| crystal | system | functional | Bader charge of the reacting W atom at the transition state [e] | Bader charge of the reacting C atom at the transition state [e] | Bader charge of the reacting H atom at the transition state [e] |
|---|---|---|---|---|---|
| clean (110) facet of W | reaction Hf(NMe2)4 → C8H23HfN4* + H* (by C-H scission; Hf(NMe2)4 = tetrakis(dimethylamido)hafnium) at a full inhibitor layer of HCOOH (bound by HCOOH → CHO2* + ½ H2; 7.4 per nm²), less one molecule per cell,, lateral cell area: 1.48 nm² | r2SCAN+rVV10 | 0.20 | 0.51 | -0.34 |